Computed values

Q: What does PBEsol give for the band of the Si-Si stretch of SiH2 bonded to two Si (mixed with the Si-Si stretch of SiH3 bonded to Si; motion of the slab's own bonds; one mode per cell) at the reacting site after the step Si2H6(g) → Si2H5* + H* (at the two atoms of one dimer (bare Si and bare Si)) on otherwise hydrogen-saturated 2×1 silicon (001) surface (2.4 nm² cell) (remark: not checked against measurements; the product may have lower forms; rough, from few k-points)?
A: The IIR per cell (in-plane, x + y) is 5.3 km/mol.

Q: What does r²SCAN+rVV10 give for the band of the Si-O stretch of OH bonded to Si (mixed with the motion of the slab's own bonds; one mode per cell) at the reacting site after the step O-HfCl3* + N2H4 → O-HfCl2(NHNH2)* + HCl (earlier: HfCl4 binds at O-H and loses Cl as HCl) on hydroxylated α-cristobalite SiO₂(101) (single silanols, 4.9 OH/nm²) (1.6 nm² cell) (remark: not checked against measurements; the product may have lower forms)?
A: The IR intensity per cell from the dynamic dipole normal to the surface is 56 km/mol.

Q: What does rev-vdW-DF2 give for the band of the scissor of NH2 bonded to Mo (one mode per cell) at the reacting site after the step N-MoCl4* + NH3 → N-MoCl3(NH2)* + HCl (earlier: MoCl5 binds at N-H and loses Cl as HCl; one surface proton had also moved) on β-Si₃N₄(0001) with surface densities of 6.0 nm⁻² for NH₂ and 6.0 nm⁻² for NH (1.5 nm² cell) (remark: not checked against measurements; the product may have lower forms)?
A: The IR intensity per cell from the dynamic dipole normal to the surface is 18 km/mol.

Q: What does PBEsol give for the band of the antisymmetric N-H stretch of weakly hydrogen-bonded NH2 bonded to Al (3 modes per cell) at the reacting site after the step N-H* + HfCl4 → N-HfCl3* + HCl on AlN(10-10), with one NH2 on each top Al and one H on each top N (0.9 nm² cell) (remark: not checked against measurements; the product may have lower forms; rough, from few k-points)?
A: The IIR per cell (in-plane, x + y) is 290 km/mol.

Q: What does PBEsol give for the band of the Ge-O stretch of OH bonded to Ge and Hf (one mode per cell) at the reacting site after the step O-H* + HfCl4 → O-HfCl3* + HCl on OH/H-terminated Ge(100)-(2×1) (one of each per dimer, all OH on the same side of the dimer row) (1.3 nm² cell) (remark: not checked against measurements; the product may have lower forms; rough, from few k-points)?
A: The IIR per cell (in-plane, x + y) is 69 km/mol.

Q: What does PBEsol give for the band of the twist of SiH2 bonded to Cl and O (mixed with the bend of OH bonded to two Al; one mode per cell) at the reacting site after the step O-H* + SiH2Cl2 → O-SiH2Cl* + HCl on surface-hydroxylated α-Al₂O₃(0001) with bridge-bonded OH at an areal density of 15.3 nm⁻² (1.4 nm² cell) (remark: not checked against measurements; the product may have lower forms)?
A: The IR intensity per cell from the dynamic dipole normal to the surface is 0.9 km/mol.

Q: What does PBEsol give for the band of the bend of OH bonded to two Hf (the highest in wavenumber of 3 such; one mode per cell) at the reacting site after the step O-H* + SiMe3(NMe2) → O-SiMe3* + HNMe2 on hydroxylated (001) surface of monoclinic HfO₂ with 7.6 bridging OH groups per nm² (1.1 nm² cell) (remark: not checked against measurements; the product may have lower forms; rough, from few k-points)?
A: The IIR per cell (in-plane, x + y) is 160 km/mol.